DFT results

Compound  System  Method  net Bader charge of the carbon atom in the ground state [e]  Bader charge of C with the core hole (hole charge included) [e]  Adsorbate Bader electron gain in the core-hole state (overstates charge transfer)  Range of initial-state C 1s core-level shifts among like atoms (max − min) [eV]
α-cristobalite SiO2(101) with 4.9 single silanols per nm²  C atom (in a molecule with no bond to the surface; bonded to H, 2 C and Hf; one of 8 alike) of intact adsorbed Hf(MeCp)2Me(OMe), coverage 0.61 per nm²  r²SCAN on r²SCAN+rVV10 geometries  -0.18  -1.29  0.05  0.24